Simulation summary

formula  space group  case  functional  remark  result
calcium iridium zinc phosphide Ca2Ir4ZnP3  P-4m2  neutral V_{Ir} (site 3 of 3), 30-atom cell, from the pure elements  DFT (r2SCAN)  -  energy of formation 0.16 eV
α-molybdenum diboride  -  K_{Mo}, 1 in 8  hybrid DFT (HSE06)  -  electronic density of states near the Fermi level (within about 0.4 eV) 0.329 states/eV per atom
germanium monophosphide (GeP)  -  O_{P} in a sheet, 1 in 18  DFT-LDA  doubtful  total magnetization of the cell 0.435 μB; largest local magnetic moment (spin contribution) 0.042 μB
platinum ditelluride (PtTe2)  P6_3mc  2D form, 1 layer  HISS+SOC  -  CBM depth below vacuum 3.99 eV